DFT results

Calculations on the reaction Al(NH2)2* + F* → Al vacancy + AlF(NH2)2(g) at a top Al atom (originally bonded to 3 F and 3 O) on fluorinated α-Al2O3(0001), with 10.2 F per nm² (in a rebuilt form of the surface, 1.37 nm² cell) with ωB97M-V//r2SCAN+rVV10 (remark: not checked against measurements; the surface has many rebuilt forms, and lower ones may exist) yield a desorption energy of the etch product of 6.34 eV. With rev-vdW-DF2//r2SCAN+rVV10, we obtain for the reaction Sn(CH3CN)2* + 4 F* → Sn vacancy + SnF4(CH3CN)2(g) at a top Sn atom (originally bonded to 6 F) on SnF4(001) (cell area 1.65 nm²) (remark: not checked against measurements; a state may be metastable) a desorption energy of the etch product of 3.75 eV. Calculations on the reaction Al(OiPr)* + 2 F* → Al vacancy + AlF2(OiPr)(g) at a top Al atom (originally bonded to 5 F) on α-AlF3(01-12) at its fivefold site (1.92 nm² cell) with ωB97M-V//r2SCAN+rVV10 (remark: not checked against measurements) yield a desorption energy of the etch product of 6.06 eV. Calculations on the reaction GaCl3(PEt3)* + 3 H* (on O) → Ga vacancy holding 3 H + GaCl3(PEt3)(g) at a top Ga atom (originally bonded to 3 O) on clean (010)-oriented β-Ga2O3 slab (cell area 1.37 nm²) with rev-vdW-DF2//r2SCAN+rVV10 (remark: not checked against measurements; a state may be metastable; the surface is metastable, as it has a lower form) yield a desorption energy of the etch product of 2.68 eV. With ωB97M-V//r2SCAN+rVV10, we obtain for the reaction In(OH)2* + F* → In vacancy + InF(OH)2(g) at a top In atom (originally bonded to 6 F) on InF3(01-12) (cell area 1.17 nm²) (remark: not checked against measurements) a desorption energy of the etch product of 5.19 eV. Calculations on the reaction Y(acac)* + 2 F* → YF2(acac)(g) at the added Y atom (originally bonded to 6 F) on YF3(010) with one added YF3 unit (1.66 nm² cell) with HSE06-D3(BJ)//r2SCAN+rVV10 (remark: not checked against measurements) yield a desorption energy of the etch product of 2.95 eV. With HSE06-D3(BJ)//r2SCAN+rVV10, we obtain for the reaction Pb(PMe3)* + 2 F* → Pb vacancy + PbF2(PMe3)(g) at a top Pb atom (originally bonded to 7 F) on beta-PbF2 (111) (cell area 1.35 nm²) (remark: not checked against measurements; the vacancy's form may be peculiar to r2SCAN+rVV10) a desorption energy of the etch product of 3.04 eV. With RPBE//r2SCAN+rVV10, we obtain for the reaction Zr(tfac)3* + F* → Zr vacancy + ZrF(tfac)3(g) (tfac = trifluoroacetylacetonate) at a top Zr atom (originally bonded to 6 F; already out on the surface, 6.4 Å from its lattice site) on fluorinated (-111) facet of m-ZrO2 carrying 18.0 F per square nanometre (restructured surface, 1.33 nm² supercell) (remark: not checked against measurements; crowded by its periodic images; includes a rearrangement of the surface; the surface has many rebuilt forms, and lower ones may exist; the surface is metastable, as it has a lower form) a desorption energy of the etch product of -0.28 eV. With HSE06-D3(BJ)//r2SCAN+rVV10, we obtain for the reaction La(SCH3)* + 2 Cl* → La vacancy + LaCl2(SCH3)(g) at a top La atom (originally bonded to 8 Cl) on LaCl3(10-10) (1.96 nm² cell) (remark: not checked against measurements) a desorption energy of the etch product of 5.67 eV. Calculations on the reaction GaBr3* → Ga vacancy + GaBr3(g) at a top Ga atom (originally bonded to 5 F) on five-coordinate site of GaF3(01-12) (cell area 2.01 nm²) with RPBE//r2SCAN+rVV10 (remark: not checked against measurements; a state may be metastable) yield a desorption energy of the etch product of 0.29 eV. With ωB97M-V//r2SCAN+rVV10, we obtain for the reaction Ni(OCH3)* + F* → Ni vacancy + NiF(OCH3)(g) at a top Ni atom (originally bonded to 5 F) on NiF2(110) (cell area 1.20 nm²) (remark: not checked against measurements) a desorption energy of the etch product of 5.84 eV. With r2SCAN+rVV10, we obtain for the reaction La(NH2)2* + F* → La vacancy + LaF(NH2)2(g) at a top La atom (originally bonded to 9 F) on LaF3(0001) (cell area 1.33 nm²) (remark: not checked against measurements; a state may be metastable) a desorption energy of the etch product of 6.25 eV. With RPBE//r2SCAN+rVV10, we obtain for the reaction Cu(CO)* + Br* → Cu vacancy + CuBr(CO)(g) at a top Cu atom (originally bonded to 3 Br) on CuBr(110) (cell area 1.78 nm²) (remark: not checked against measurements; the whole slab distorted, so it may not be the real surface) a desorption energy of the etch product of 0.33 eV. Calculations on the reaction Y(NMe2)2* + F* → Y vacancy + YF(NMe2)2(g) at a top Y atom (originally bonded to 3 O and 3 F) on F-covered bixbyite Y2O3(111) with 3.1 F atoms per nm² (cell area 1.94 nm²) with HSE06-D3(BJ)//r2SCAN+rVV10 (remark: not checked against measurements; a state may be metastable) yield a desorption energy of the etch product of 7.43 eV. With ωB97M-V//r2SCAN+rVV10, we obtain for the reaction HfCl3* + F* → Hf vacancy + HfFCl3(g) at a top Hf atom (originally bonded to 6 F) on HfF4(-111) (1.78 nm² cell) (remark: not checked against measurements; a state may be metastable) a desorption energy of the etch product of 2.54 eV. Calculations on the reaction Hf(acac)4* → Hf vacancy + Hf(acac)4(g) at a top Hf atom (originally bonded to 6 F) on amorphous HfOF2 (cell area 1.39 nm²) with ωB97M-V//r2SCAN+rVV10 (remark: not checked against measurements; a state may be metastable; crowded by its periodic images; one site of one small amorphous model) yield a desorption energy of the etch product of 3.57 eV.